Calculated properties

crystal; symmetry; system; method; shortest N–N distance [Å]
Si9C8N; Cm; close pair; DFT (LDA); 3.029